Calculated properties

MACE-MPA-0 (machine-learned potential) gives Ga2AlZn3Y3La3 [Imm2] (remark: without LO-TO splitting) a highest zone-center phonon of 195 cm-1.
r2SCAN predicts that InGaN2 [R3m] (remark: without LO-TO splitting) has a highest zone-center phonon of 701 cm-1.
MACE-MPA-0 (machine-learned potential) predicts that Zr5CN4 [P-6m2] (remark: without LO-TO splitting) has a highest zone-center phonon of 498 cm-1.
PET-OMat-S (machine-learned potential) gives NaRb3I4 [Cmmm] (remark: without LO-TO splitting) a highest zone-center phonon of 98 cm-1.
HSE12s gives Zn2IrSr [R3m] (-4.5% biaxial strain in (0001), no Poisson relaxation) (remark: without LO-TO splitting) a highest zone-center phonon of 277 cm-1.
PBEsol gives Mn3Ge [I4/mmm] (-0.5% isotropic strain within the (100) plane) (remark: not the ground state; without LO-TO splitting) a highest zone-center phonon of 322 cm-1.
PET-OMat-S (machine-learned potential) predicts that NiIrW2 [Pmm2] (-3% uniaxial deformation along [100]) (remark: without LO-TO splitting) has a highest zone-center phonon of 224 cm-1.
HISS predicts that Al3Nb2Hf2 [P6/mmm] (remark: without LO-TO splitting) has a highest zone-center phonon of 479 cm-1.
MACE-MPA-0 (machine-learned potential) predicts that NiIrGe4 [P4/mmm] (remark: without LO-TO splitting) has a highest zone-center phonon of 202 cm-1.
r2SCAN gives AlLaCN2O2 [P3m1] (remark: without LO-TO splitting) a highest zone-center phonon of 2127 cm-1.
BEEF-vdW predicts that PtTiS2Se2 [P-3m1] (P = 4.5 GPa) (remark: without LO-TO splitting) has a highest zone-center phonon of 334 cm-1.
PBEsol predicts that AlInSc2N4 [Pm] (-2% uniaxial deformation along [010]) (remark: without LO-TO splitting) has a highest zone-center phonon of 672 cm-1.
HSE06 predicts that NiFeIr2 [I-4m2] (remark: without LO-TO splitting) has a highest zone-center phonon of 222 cm-1.
MACE-MPA-0 (machine-learned potential) predicts that AlAgTe2 [R-3m] (remark: without LO-TO splitting) has a highest zone-center phonon of 209 cm-1.
PBEsol predicts that SnPbSeTe [R3m] (remark: without LO-TO splitting) has a highest zone-center phonon of 122 cm-1.
PBEsol gives Al2Ga2Sc3N7 [R-3m] (remark: without LO-TO splitting) a highest zone-center phonon of 729 cm-1.
PET-OMat-S (machine-learned potential) gives Ru4FeMnTa2 [I4/mmm] (remark: without LO-TO splitting) a highest zone-center phonon of 248 cm-1.
PET-OMAD-S+D3(BJ) (machine-learned potential) predicts that Hg3Mg2Se3Te2 [R3m] (-3% isotropic strain within the (0001) plane) (remark: without LO-TO splitting) has a highest zone-center phonon of 325 cm-1.
PBEsol gives Sr2AlNbO6 [P4/mmm] (remark: without LO-TO splitting) a highest zone-center phonon of 757 cm-1.
PET-MAD-S 1.6+D3(BJ) (machine-learned potential) gives ScAuTe2 [I-42d] (remark: without LO-TO splitting) a highest zone-center phonon of 249 cm-1.
EAM (force field) predicts that Pt2Ta [Immm] (P = 12 GPa) (remark: without LO-TO splitting) has a highest zone-center phonon of 155 cm-1.
PBEsol gives Sr3Lu2Ag2O5Se2 [I4/mmm] (on the lattice of Sr3Sc2Ag2O5Se2) (remark: without LO-TO splitting) a highest zone-center phonon of 735 cm-1.
rVV10 gives In4Sb2S3 [P-3m1] (remark: without LO-TO splitting) a highest zone-center phonon of 250 cm-1.
HSE06 predicts that Ru5CoTa2 [I4/mmm] (P = 6 GPa) (remark: without LO-TO splitting) has a highest zone-center phonon of 265 cm-1.
HSE06 gives AlBNP [Pmm2] (-3% biaxial strain in (010), no Poisson relaxation) (remark: without LO-TO splitting) a highest zone-center phonon of 889 cm-1.
r2SCAN predicts that Al3Cu2 [P-3m1] (remark: without LO-TO splitting) has a highest zone-center phonon of 360 cm-1.
r2SCAN predicts that NiIr4Si2 [R-3m] (+4.5% isotropic strain within the (0001) plane) (remark: without LO-TO splitting) has a highest zone-center phonon of 404 cm-1.
r2SCAN gives PtPdSr2P2 [Pc] (remark: without LO-TO splitting) a highest zone-center phonon of 328 cm-1.
PET-OMat-S (machine-learned potential) predicts that α-Ti [P63/mmc] (+3% shear strain between [11-20] and [1-100]) (remark: without LO-TO splitting) has a highest zone-center phonon of 218 cm-1.
PBEsol predicts that WRh2Cu [Pmmm] (remark: without LO-TO splitting) has a highest zone-center phonon of 243 cm-1.
PET-OMAD-S+D3(BJ) (machine-learned potential) predicts that stannite CdCu2SiTe4 (remark: without LO-TO splitting) has a highest zone-center phonon of 364 cm-1.
HSE06 predicts that AuFe4Hf [F-43m] (remark: without LO-TO splitting) has a highest zone-center phonon of 357 cm-1.